With the study of a defect (r²SCAN+rVV10, against HSE06's band edges, with one trapped carrier's self-interaction removed), we obtain for a Be dopant on an Al site (BeAl) in Al₂MgTe₂S₂ (space group R3̄m, No. 166) an energy of formation of the defect with the Fermi energy at the gap centre, in the growth limit that favours it of 0.56 eV.
With HSEsol, we obtain for Na20Ag4Ge8PoSe27 (space group P1) a computed fundamental gap including spin–orbit effects of 1.76 eV, a D_calc of 4.13 g cm⁻³ and a decomposition energy ΔE_d (compound minus competing phases) of 9 meV/atom.
With r2SCAN, we obtain for Bi₂Nb₅ (space group I4/mmm, No. 139) a shear modulus G of 22 GPa and a tensile modulus of 60 GPa.
With r2SCAN, we obtain for a (110)-oriented surface of Nb₂Ga₂Sr₃BaO₁₂ (space group P4₂/mcm, No. 132) a surface energy γ of 1.43 J/m².
With r2SCAN, we obtain for ZrLi₂Cs₂S₄ (space group P4₂/mcm, No. 132) a shear modulus G of 12 GPa and a tensile modulus of 29 GPa.
With r²SCAN with spin-orbit coupling, we obtain for ZnSbO₃F (space group Cm, No. 8) a VB-edge spin splitting Δ_v from r2SCAN of 1 meV, a r2SCAN spin splitting at the conduction band minimum of 0.000 meV, a linear-in-k spin-splitting parameter of the conduction band edge from r²SCAN of 0.02 eV Å, a Rashba contribution to the spin texture at the conduction band edge (r2SCAN) of 0.00 % and a valley splitting energy at the top of the valence band with the r2SCAN meta-GGA of 1 meV.
With r2SCAN, we obtain for a (001)-oriented surface of SnRu₂Zr₃La₂Te (space group P4/nmm, No. 129) a surface energy γ of 0.37 J/m².
Calculations on SrLi₄K₂Ge₂₄P₂₄ (space group P4/m, No. 83) with r2SCAN yield a D_calc of 3.52 g cm⁻³, a decomposition energy ΔE_d (compound minus competing phases) of 29 meV/atom and a cohesive energy of the solid of 3.56 eV atom⁻¹.
Calculations on HgCaSe₂ (space group Pnnm, No. 58) with r2SCAN yield a shear modulus G of 18 GPa and a tensile modulus of 45 GPa.
Calculations on Hg4Ge23 (space group Pm-3n) with r²SCAN+rVV10 yield a ΔE_f of 0.04 eV atom⁻¹.
With r2SCAN, we obtain for Hf₂Sc₈N₉ (space group P1̄, No. 2) a compression modulus of 202 GPa.
With r²SCAN with spin-orbit coupling, we obtain for InClF₂ (space group C222₁, No. 20) a Rashba contribution to the spin texture at the conduction band edge (r2SCAN) of 0.00 % and a valley splitting energy at the top of the valence band with the r2SCAN meta-GGA of 0.000 meV.